crystal; space group; measured; functional; remark; result
Mo3Cu; Immm; -; MACE-MPA-0 (machine-learned potential); -; "Hill-averaged shear modulus GH 56.64 GPa; Hill-averaged Young's modulus 155.6 GPa; Hill-averaged Poisson ratio 0.374; longitudinal wave speed cL in a polycrystal 5.364 km s⁻¹; isotropic aggregate VS 2.408 km s⁻¹; Debye temperature ΘD from the average sound velocity 328.4 K"
La2PtPb3; Imm2; -; PET-OMAD-S (machine-learned potential); -; "Hill-averaged shear modulus GH 11.85 GPa; Hill-averaged Young's modulus 32.80 GPa; Hill-averaged Poisson ratio 0.384; longitudinal wave speed cL in a polycrystal 2.482 km s⁻¹; isotropic aggregate VS 1.078 km s⁻¹; Debye temperature ΘD from the average sound velocity 117.0 K"
AgBPbO4; I-4; -; MACE-MPA-0 (machine-learned potential); -; "Hill-averaged shear modulus GH 13.91 GPa; Hill-averaged Young's modulus 39.14 GPa; elastic stiffness coefficient c11 116.6 GPa; elastic stiffness coefficient c12 83.86 GPa; elastic stiffness coefficient c13 65.69 GPa; elastic stiffness coefficient c33 60.43 GPa"
V4C3; C2/m; -; PET-MAD-S 1.6 (machine-learned potential); -; "Hill-averaged shear modulus GH 132.1 GPa; Hill-averaged Young's modulus 331.5 GPa; relative total energy (Cmmm phase taken as zero) 51.65 meV/atom; Hill-averaged Poisson ratio 0.255; longitudinal wave speed cL in a polycrystal 8.333 km s⁻¹; isotropic aggregate VS 4.782 km s⁻¹"
Sr9Te2Se; C2/m; -; MACE-MPA-0 (machine-learned potential); -; "Hill-averaged shear modulus GH 8.78 GPa; Hill-averaged Young's modulus 22.30 GPa; Hill-averaged Poisson ratio 0.270; longitudinal wave speed cL in a polycrystal 2.915 km s⁻¹; isotropic aggregate VS 1.637 km s⁻¹; Debye temperature ΘD from the average sound velocity 149.8 K"
CdZn3STe3; Amm2; -; Stillinger-Weber (force field); -; "Hill-averaged shear modulus GH 24.84 GPa; Hill-averaged Young's modulus 65.30 GPa; highest Γ-point phonon frequency of the simulation cell 408.7 cm^-1; Hill-averaged Poisson ratio 0.315; longitudinal wave speed cL in a polycrystal 4.094 km s⁻¹; isotropic aggregate VS 2.129 km s⁻¹"
CdSiF6; Fm-3m; -; PBEsol; -; "Hill-averaged shear modulus GH 25.51 GPa; Hill-averaged Young's modulus 69.35 GPa; elastic stiffness coefficient c11 180.4 GPa; elastic stiffness coefficient c12 32.84 GPa; elastic stiffness coefficient c44 10.11 GPa"
Sc3BSn; Pm-3m; -; PBEsol; -; "Hill-averaged shear modulus GH 73.04 GPa; Hill-averaged Young's modulus 171.9 GPa; elastic stiffness coefficient c11 208.1 GPa; elastic stiffness coefficient c12 29.05 GPa; elastic stiffness coefficient c44 63.72 GPa; Hill-averaged Poisson ratio 0.177"
LiAgAl2S4; I-4; -; PET-MAD-S 1.6 (machine-learned potential); -; "Hill-averaged shear modulus GH 21.96 GPa; Hill-averaged Young's modulus 58.08 GPa; elastic stiffness coefficient c11 74.52 GPa; elastic stiffness coefficient c12 41.03 GPa; elastic stiffness coefficient c13 46.90 GPa; elastic stiffness coefficient c33 71.67 GPa"
CdHg3Bi4As4; P3m1; -; MACE-MPA-0 (machine-learned potential); doubtful: it relaxed to a cell whose proportions differ from the given one's by over 8%; "Hill-averaged shear modulus GH 5.68 GPa; Hill-averaged Young's modulus 15.41 GPa; elastic stiffness coefficient c11 39.66 GPa; elastic stiffness coefficient c12 17.70 GPa; elastic stiffness coefficient c13 14.18 GPa; elastic stiffness coefficient c33 14.98 GPa"
CsCdSb; P6_3/mmc; -; PET-OMAD-S+D3(BJ) (machine-learned potential); -; "Hill-averaged shear modulus GH 17.19 GPa; Hill-averaged Young's modulus 42.28 GPa; elastic stiffness coefficient c11 73.27 GPa; elastic stiffness coefficient c12 28.05 GPa; elastic stiffness coefficient c13 10.10 GPa; elastic stiffness coefficient c33 27.28 GPa"
Sc4P3S; Pm-3m; -; PET-OMAD-S (machine-learned potential); -; "Hill-averaged shear modulus GH 65.01 GPa; Hill-averaged Young's modulus 161.2 GPa; highest Γ-point phonon frequency of the simulation cell 343.5 cm^-1; mixing energy relative to ScS and ScP in the Fm-3m structure -46.81 meV/atom; Hill-averaged Poisson ratio 0.240; longitudinal wave speed cL in a polycrystal 7.313 km s⁻¹"
ScZrIn6; P4/mmm; -; PET-MAD-S 1.6 (machine-learned potential); -; "Hill-averaged shear modulus GH 21.69 GPa; Hill-averaged Young's modulus 58.42 GPa; elastic stiffness coefficient c11 94.38 GPa; elastic stiffness coefficient c12 42.55 GPa; elastic stiffness coefficient c13 53.19 GPa; elastic stiffness coefficient c33 86.06 GPa"
Ca5AsP7; Cm; -; PET-OMAD-S+D3(BJ) (machine-learned potential); -; "Hill-averaged shear modulus GH 42.67 GPa; Hill-averaged Young's modulus 103.5 GPa; highest Γ-point phonon frequency of the simulation cell 476.6 cm^-1; mixing energy relative to Ca5P8 and Ca5As8 in the C2/m structure -2.512 meV/atom; Hill-averaged Poisson ratio 0.213; longitudinal wave speed cL in a polycrystal 6.260 km s⁻¹"
Na2ThPbSeS3; Pm; -; SevenNet-0 (machine-learned potential); -; "Hill-averaged shear modulus GH 15.72 GPa; Hill-averaged Young's modulus 40.87 GPa; Hill-averaged Poisson ratio 0.300; longitudinal wave speed cL in a polycrystal 3.252 km s⁻¹; isotropic aggregate VS 1.737 km s⁻¹; Debye temperature ΘD from the average sound velocity 194.2 K"
ordered Ga0.5Al0.5Sb; R3m; Ga0.5Al0.5Sb (alloy, F-43m): Knoop hardness = 335 kgf/mm² (polycrystal); r2SCAN; -; "Hill-averaged shear modulus GH 32.95 GPa; Hill-averaged Young's modulus 82.26 GPa; relative total energy (P-4m2 phase taken as zero) -2.12 meV/atom; Hill-averaged Poisson ratio 0.248; Vickers hardness HV from an empirical formula 4.976 GPa"